Computed values

compound; symmetry; case; theory; remark; Sharvin conductance per unit width [G₀/nm]; ballistic conductance per unit area [×10¹⁵ S/m²]; specific ballistic conductance (G/A) divided by its bulk value; conductivity relative to bulk at the same constant relaxation time
rhenium; P63/mmc; free-standing 4.02 nm thick (0001) film, conduction along [1-100] at 300 K, 18 atomic planes thick; r2SCAN meta-GGA; "not checked against measurements; a lower magnetic state may have been missed"; 53.3; 1.03; 0.924; 0.893